Computed values

w-AlN:Gd with Gd at 16.7% of cation sites (uniform switching path through layered-hexagonal, (0001) film, ε_biax = -3%, one quasirandom Al40Gd8N48 cell) was studied in GGA-PBEsol (remark: not checked against measurements), where its transition-state energy for polarization switching, relative to the initial polar state equals 549.0 meV per formula unit and its relative energy of the reversed state (initial state = 0, dopants not redistributed) equals 8.5 meV per formula unit.

Within DFT-LDA, w-AlN:Y with Y at 16.7% of cation sites (uniform switching path through layered-hexagonal, (0001) film, ε_biax = -2%, one quasirandom Al40Y8N48 cell) (remark: not checked against measurements) is found to have a transition-state energy for polarization switching, relative to the initial polar state of 509.9 meV per formula unit and a relative energy of the reversed state (initial state = 0, dopants not redistributed) of 7.0 meV per formula unit.

Within HSE06 on r²SCAN+rVV10 geometries, the polar Pca2₁ phase of ZrO2 with 3.12 cat.% Mg and compensating vacancies on 1.56% of O sites (film orientation (111), +3% biaxial strain, single quasi-random Zr31MgO63 supercell, lowest unconstrained path located for switching 32 formula units) (remark: not checked against measurements; the polar phase is strongly distorted) is found to have a transition-state energy for polarization switching, relative to the initial polar state of 8.7 meV per formula unit.

Within GGA-PBEsol, w-AlN:Er with Er at 16.7% of cation sites (zero stress, single Al40Er8N48 SQS, lowest-energy unconstrained switching path found, 48 f.u. reversed) (remark: not checked against measurements) is found to have a transition-state energy for polarization switching, relative to the initial polar state of 67.3 meV per formula unit.